First-principles data

CaLa2Se4 (I-42d) was studied in r2SCAN+rVV10, where its highest principal lattice thermal conductivity (LTC) at 300 K from an r2SCAN phonon BTE calculation equals 1.54 W/m·K and its κL/κL,bulk for 50 nm grains at 300 K (r2SCAN+vdW) equals 76.1 %.
ilmenite-type CuVO3 (R-3) (element: Cu) was studied in r2SCAN, harmonic, where its r2SCAN frequency of the lowest optical mode at Γ (negative values denote imaginary frequencies) equals 122 cm-1, its highest Γ-point phonon frequency without LO-TO splitting (r2SCAN) equals 711 cm-1, its minimum r2SCAN phonon frequency at cell-doubling zone-boundary points (negative if imaginary) equals 51 cm-1, its r²SCAN minimum phonon frequency (negative if imaginary, otherwise set to 0) equals 0 cm-1, its ω_max (r2SCAN) equals 733 cm-1 and its avg. phonon freq. (DFT, r2SCAN) equals 353 cm-1.
Within r²SCAN, tetragonal Ca1 Ge1 N1 (P4/nmm) is found to have a bulk modulus B0 of 89 GPa.
orthorhombic Ge2 La1 Ni1 (Cmcm) was studied in r²SCAN, where its formation enthalpy equals -0.81 eV atom⁻¹.
rhombohedral Bi2Te3 was studied in r2SCAN+rVV10, where its D_calc equals 7.59 g/cm3, its signed distance to the hull of all other phases (positive above) equals -64 meV atom⁻¹ and its cohesive energy Ec equals 2.79 eV atom⁻¹. Experimentally, Bi2Te3 (R-3m) has a density of 7.5 g/cm³ (solid at its melting point) and a cohesive energy of 2.34 eV per atom (heats of formation).
Within r2SCAN+rVV10, calibrated, hexagonal Sn4 Zr5 (P63/mcm) (element: Sn) is found to have a tin-119 chemical isomer shift of 1.75 mm/s.
Nb6Mo5Pt (Immm) was studied in r²SCAN, where its resistivity scaling figure of merit ρ0 × λ equals 13.8 10⁻¹⁶ Ω m², its ρλ figure of merit along the optimum axis equals 11.9 10⁻¹⁶ Ω m², its worst-axis ρλ product equals 15.4 10⁻¹⁶ Ω m² and its net transport spin polarization along the majority-spin direction equals 0.00 %.
Within r2SCAN+rVV10, from the optical spectrum, orthorhombic B2 Ni1 Ti2 (Cmmm) is found to have a free-carrier plasma energy of 4.15 eV.
Dy5Ru2Te2 (Cmcm) (temperature: 300) was studied in r²SCAN, where its proportion of the scattering of heat-conducting phonons due to four-phonon processes at 300 K with the r²SCAN meta-GGA equals 9 % and its thermal-conductivity-weighted median phonon mean free path at 300 K from r2SCAN BTE calculations equals 8.2 nm.
Sr2SCl2 (R-3m) (temperature: 300) was studied in Boltzmann equation in the hybrid HSE06+D3, where its HSE06-BTE ⟨κl⟩ at 300 K equals 3.48 W/m·K, its lattice thermal conductivity along the least conductive direction at 300 K (BTE, HSE06) equals 1.30 W/m·K, its HSE06 Boltzmann-transport lattice thermal conductivity anisotropy (highest/lowest direction) at 300 K equals 3.52, its average phonon linewidth-to-frequency ratio at 300 K from the Boltzmann transport equation with HSE06 equals 2.02 % and its fractional contribution of the wave-like channel to κph at T = 300 K (BTE, HSE06 force constants) equals 3.19 %.
Within HSE, HgTeSe2 (P42/ncm) (remark: without spin-orbit coupling) is found to have a calculated energy band gap of 0.00 eV.
Within r2SCAN+rVV10, rhombohedral Bi1 Sc1 Te3 (R3m) is found to have a lowest optic-mode frequency ω_opt,min of 41 cm-1 and a top of the phonon spectrum at Γ with the LO–TO correction applied of 243 cm-1.